DFT results

[r2SCAN+rVV10] SbAsP2 (Cm), at 600 K: 100 × F_cubic/F_harmonic at classical thermal displacements = 23, percent 4-phonon contribution to τ⁻¹ of heat-carrying phonons = 16, percentage contribution of tunneling to thermal conductivity = 1
[DFT-r2SCAN] CsCu3O2 (P-3m1), at 300 K: 100 × F_cubic/F_harmonic at classical thermal displacements = 23, percent 4-phonon contribution to τ⁻¹ of heat-carrying phonons = 19, percentage contribution of tunneling to thermal conductivity = 11
[DFT-r2SCAN] InGeO3 (P-31m, no. 162), at T = 600 K: 100 × F_cubic/F_harmonic at classical thermal displacements = 22, percent 4-phonon contribution to τ⁻¹ of heat-carrying phonons = 10, percentage contribution of tunneling to thermal conductivity = 3
[r2SCAN+rVV10] 1T-Gd2CCl2, at T = 600 K: 100 × F_cubic/F_harmonic at classical thermal displacements = 26, percent 4-phonon contribution to τ⁻¹ of heat-carrying phonons = 11, percentage contribution of tunneling to thermal conductivity = 5
[DFT-r2SCAN] Ca3GeN3 (R-3, no. 148), at T = 300 K: 100 × F_cubic/F_harmonic at classical thermal displacements = 16, percent 4-phonon contribution to τ⁻¹ of heat-carrying phonons = 4, percentage contribution of tunneling to thermal conductivity = 5
[r2SCAN+rVV10] spinel Y2CdSe4, at T = 300 K: 100 × F_cubic/F_harmonic at classical thermal displacements = 21, percent 4-phonon contribution to τ⁻¹ of heat-carrying phonons = 12, percentage contribution of tunneling to thermal conductivity = 5
[r2SCAN+U] Fe2SiO4 olivine, at T = 600 K: 100 × F_cubic/F_harmonic at classical thermal displacements = 20, percent 4-phonon contribution to τ⁻¹ of heat-carrying phonons = 18, percentage contribution of tunneling to thermal conductivity = 33
[r2SCAN+rVV10] ZnIn2Se3S (P1, no. 1), at T = 300 K: 100 × F_cubic/F_harmonic at classical thermal displacements = 20, percent 4-phonon contribution to τ⁻¹ of heat-carrying phonons = 10, percentage contribution of tunneling to thermal conductivity = 1